Computed values

* zinc blende GeSi, substitutional cerium on the silicon site, with the pure elements as reservoirs: r2SCAN with HSE06 band edges (remark: not converged with the cell's size; not checked against measurements) most stable charge with Fermi level in mid gap 0.00 e